DFT results

bare W(110), trimethylaluminium adsorbed on a full inhibitor layer of aniline (bound by aniline → C6H6N* + ½ H2; 2.0 per nm²), less one molecule per cell,, 1.48 nm² cell, gas at 10 Pa by transition-state theory on optB88-vdW//r2SCAN+rVV10 (remark: not checked against measurements; with estimated vibrations) → log10 of the equilibrium fractional coverage by the intact molecule, ignoring reactions (250 °C) 0.0
amorphous In-Ga-Zn-O (In:Ga:Zn = 3:1:2), O atom (bonded to 2 In and 1 Ga; 3.78 Å from the defect) at an O vacancy holding one H (charge +1; as H on metal; the missing O was bonded to 2 In and 2 Zn; nearest metals Zn at 1.9 Å, In at 2.1 Å, In at 2.9 Å, Zn at 3.1 Å and Ga at 3.1 Å) by HSE06 on r2SCAN geometries (remark: such values missed their lab check; a learned potential made the glass) → quadrupole coupling C_Q of ¹⁷O 5.64 MHz
Mg at the coincidence interface of Cu(111) with N-terminated TiN(111), substituting for Cu 0.5 Å from the interface plane, one solute atom per 0.66 nm², matched at 4:3 surface cells, rotated by 30°, TiN strained by -2.4% and -2.4% by DFT-r2SCAN (remark: not checked against measurements; an idealized interface, with no sites tried inside the TiN; the two sides sheared, so it depends on the coverage) → segregation energy from a substitutional site in bulk Cu (negative if bound) -1.10 eV
TiN(001)/monoclinic HfO2(010)/TiN(001) capacitor with excess oxygen (3.7 atoms/nm²), Hf atom (bonded to 5 O at 1.94 to 2.27 Å and 1 F at 2.20 Å; bonded to the added F; 3.0 Å into the monoclinic HfO2(010) from the electrode's outer plane) at F on O's site (2.0 Å into the monoclinic HfO2(010) from the electrode's outer plane) in a stack by LAK ΔSCF on r2SCAN geometries (remark: atoms' shifts narrowly missed their lab check; one small model of the interface; a final state screened by an electron from the metal, up to 1 eV under the poorly screened one; the oxide's binding energies are probably too high) → difference of the Hf 4f binding energy from that of gaseous HfF4 (the solid's counted from the Fermi level, and the gas's from the vacuum level) -8.23 eV